DFT results

a-In–Ga–Zn–O with cation ratio In:Ga:Zn = 3:1:2, O atom (bonded to 2 In, 1 Ga and 1 Zn; to 1 In, 1 Ga and 2 Zn without the defect; 2.26 Å from the defect) at an O vacancy holding two H (charge 0; as two H on metals; the missing O was bonded to 1 In, 1 Ga and 2 Zn; nearest metals Zn at 1.9 Å, Ga at 1.9 Å, Zn at 2.2 Å, In at 2.8 Å and Ga at 3.4 Å) by DFT-r2SCAN (remark: such values missed their lab check; a learned potential made the glass) -> C_Q (e²qQ/h) of ¹⁷O 4.00 MHz, asymmetry parameter of the nuclear quadrupole interaction 0.50
aqueous cleavage of the B-N bond of B(OH)2-NHB(NH2)2 (a cluster model of boron nitride) by OH⁻, 1 M etchant, 3 more waters treated explicitly, associative channel by DLPNO-CCSD(T)/CBS//B3LYP-D4 plus ωB97M-V/SMD solvation (remark: this method missed its lab check) -> ΔG(separated reactants → reactant complex) at 25 °C 1.0 kJ mol⁻¹, ΔG_TS1 referenced to the separate reactants (B–O bond making and H transfer, T = 25 °C) 68.4 kJ mol⁻¹, ΔG of the first intermediate (adduct) vs. separated reactants at 25 °C 24.1 kJ mol⁻¹, Gibbs free energy of the second transition state (H transfer) relative to the separated reactants at 25 °C 43.2 kJ mol⁻¹, G(INT2, adduct) − G(separated reactants) at 25 °C 29.9 kJ mol⁻¹, ΔG(separated reactants → B-N cleavage TS3) at 25 °C 42.5 kJ mol⁻¹
(0001) surface of β-Si₃N₄ with NH₂ and NH coverages of 6.0 and 6.0 nm⁻², C atom (in C4H12HfN2; bonded to 3 H and N; one of 4 alike) of the adsorbed product of the step N-H* + N-Hf(NMe2)3* → (N)2Hf(NMe2)2* + HNMe2 (earlier: Hf(NMe2)4 binds at N-H and loses NMe2 as HNMe2), coverage = 0.67/nm2 by r2SCAN ΔSCF on r2SCAN+rVV10 geometries (remark: not checked against measurements; the product may have lower forms) -> C 1s binding energy shift relative to C bonded to 3 H and one N in gas-phase TDMAH -1.22 eV, initial-state component of the C 1s XPS chemical shift with respect to C bonded to 3 H and N in gaseous tetrakis(dimethylamido)hafnium -0.43 eV, core-hole screening contribution to the C 1s core-level shift with respect to C bound to 3 H and N in gas-phase TDMAH -0.79 eV
oxygen interstitial in a-InGaZnO₄, at a site where it rests at charge 0 as a peroxide ion, with O bonded to Ga at 1.98 Å, Zn at 2.23 Å, In at 2.25 Å, and O bonded to Ga at 1.97 Å, Zn at 2.43 Å by HSE06 (relaxed in HSE06) (remark: a learned potential made the glass; not checked against measurements, and a related check on crystals missed; the RPA puts such levels lower in energy; one site in one model) -> transition level ε(0/2-) measured down from the CBM 1.38 eV
wurtzite GaN (space group P63mc), Ni on Ga's site, charge -1, spin 1, about C1 symmetry, nucleus: Ga with 4 N at 1.90 to 1.96 Å, 3.17 Å from the atom with the most spin by r2SCAN on HSE06 geometries (remark: the isotropic part lacks core polarization; in a test radical the isotropic part was over 25% off the all-electron value) -> ⁶⁹Ga isotropic hyperfine coupling 15.0 MHz, ⁶⁹Ga anisotropic hyperfine parameter b (A∥ = a + 2b) 1.11 MHz
Zr(CH3)2 adsorbed on Si-terminated ZrSi2(021) (axes c < a < b) by rev-vdW-DF2 -> shortest adsorbate-to-substrate Zr–Si bond distance 2.59 Å, minimum Zr-Zr bond length between adsorbate and surface 3.15 Å, shortest adsorbate-to-substrate C–Zr bond distance 2.71 Å, longest Zr–C bond in the adsorbed species 2.25 Å, longest C–H bond in the adsorbed species 1.12 Å
clean Rh(111) surface, Cl atom (in Cl4Mo; bonded to Mo, and to 2 Rh of the surface; one of 2 alike) of the adsorbed product of the step MoCl5 → MoCl4* + Cl*, coverage = 1.01/nm2 by PBEsol ΔSCF on r2SCAN+rVV10 geometries (remark: not checked against measurements; the product may have lower forms) -> BE(Cl 2p3/2) + Φ(adsorbate-free surface) − BE(Cl 2p3/2, Cl bonded to H in HCl gas) -3.41 eV
SiF₄/MgO(100), clean surface, coverage 0.71 × 10¹⁴ cm⁻², molecular state by ωB97M-V//r2SCAN+rVV10 (remark: not checked against measurements) -> adsorbate binding energy Eb (more negative = stronger binding) -1.87 eV